Calculated properties

DFT (PBE) predicts that Ir₂GaPb(112̄0) surface (P6̄m2) (film 5.9 angstroms in thickness) has a ⟨dNN⟩ of 2.584 Å, a vertical distance between the film's topmost and bottommost nuclei of 4.393 Å and a shortest interatomic distance of 2.513 Å.

DFT (PBEsol) gives V₂RuFe (P4/mmm) a lowest Γ-point phonon frequency excluding acoustic modes (imaginary reported as negative) of 137.7 cm⁻¹.

DFT (PBEsol) gives SnGe₃ (P6₃mc) a density of states N(E) averaged over approximately EF ± 0.4 eV of 0.110 states/eV per atom.

DFT (PBE) gives a Mn_Al center in B2 nickel monoaluminide (1/16 substitution) a substitution energy E_sub of 1.07 eV.